At the LDA level, ZrSn3Se3S5 [P1] (remark: doubtful: it includes the strain energy of another functional's geometry) shows a ZrSn₃Se₈–ZrSn₃S₈ mixing energy (P-3m1 endmembers as reference) of 7.317 meV per atom.